Crystal & Symmetry & System & Method & Remark & Result \\
\hline
H-terminated Si(100)-(2×1) (one H per dimer atom) & - & band of the wag of CH2 bonded to C and Si (mixed with the rock of CH3 bonded to C; one mode per cell) at the reacting site after the step Si-H* + Si(nPr)Cl3 → Si-Si(nPr)Cl2* + HCl, 1.2 nm² cell & r2SCAN+rVV10 & the product may have lower forms & harmonic vibrational wavenumber ν̃ 1207 cm⁻¹; harmonic frequency of the deuterated isotopologue (D replacing H) 1007 cm⁻¹ \\
low-cristobalite SiO$_2$(101) (single-silanol coverage: 4.9 nm⁻²) & - & band of the bend of OH bonded to Si (the lower in wavenumber of 2 such; one mode per cell) at the reacting site before the step Mo(CO)6 → Mo(CO)5* + CO, 1.6 nm² cell & r2SCAN+rVV10 & such values missed their lab check in r2SCAN+rVV10 & harmonic vibrational wavenumber ν̃ 906 cm⁻¹; harmonic frequency of the deuterated isotopologue (D replacing H) 661 cm⁻¹ \\
β-Si$_3$N$_4$(0001) functionalized with NH$_2$ at 6.0/nm² and NH at 6.0/nm² & - & band of the antisymmetric C-H stretch of CH3 bonded to O (5 modes per cell) at the reacting site after the step N-H* + Hf(OMe)4 → N-Hf(OMe)3* + MeOH, 1.5 nm² cell & rev-vdW-DF2 & such values missed their lab check in r2SCAN+rVV10; the product may have lower forms & intensity-weighted mean harmonic frequency 2906 cm⁻¹ \\
4H-SiC & - & H$_{i}$-O$_{C}$ pair, 4H polytype, charge -1, C1 symmetry, local vibrational mode: the 4th highest of 4, an asymmetric Si-O-Si stretch & r²SCAN & may lie within the host's longitudinal optical band & ω$_{harm}$ 990 cm⁻¹; harmonic frequency with one ²⁸Si atom 1.62 Å from the defect's O replaced by ³⁰Si 986 cm⁻¹ \\
monoclinic HfO$_2$ & P2$_1$/c & H$_{i}$-C$_{O}$ pair, charge +3, at a 3-fold site of O, C1 symmetry, local vibrational mode: the 5th highest of 5, an asymmetric O-C-O stretch & r²SCAN & its lab check passed, but had no case like this & ω$_{harm}$ 888 cm⁻¹; harmonic wavenumber ν̃ with the defect's carbon-12 atom replaced by carbon-13 867 cm⁻¹ \\